First-principles data

Within vdW-DF-C09, Ba₂RuRhGe₂ (No. 115) is found to have a volume of 24.7 Å³ per atom.

Within GGA-PBEsol, β-Ga2O3 (C2/m) (-4.5% biaxial strain in the (001) plane, other dimensions held) is found to have an energy relative to the unstrained cell of 55.99 meV/atom and a mean in-plane stress, positive in tension of -19.42 GPa.